r2SCAN with HSE06 band edges gives magnesium at the indium position in ordered In₀.₂₅Al₀.₇₅P in P4̄3m (chemically ordered alloy) (remark: this method missed its lab check) a highest stable charge of 0.00 e and a lowest stable charge of -1 e.
DFT-r2SCAN predicts that an O atom (bonded to 2 Ga and 1 Zn; 3.91 Å from the defect) at an O vacancy holding one H (charge -1; as H on metal; the missing O was bonded to 3 Ga; nearest metals Ga at 1.5 Å, Ga at 1.7 Å, Ga at 2.1 Å, Zn at 3.6 Å and Ga at 3.6 Å) in amorphous Ga-Zn-O with Ga:Zn = 2:1 (remark: such values missed their lab check; a learned potential made the glass; metals trap two of the electrons) has a quadrupole coupling C_Q of ¹⁷O of 5.04 MHz and a field-gradient asymmetry η of 0.25.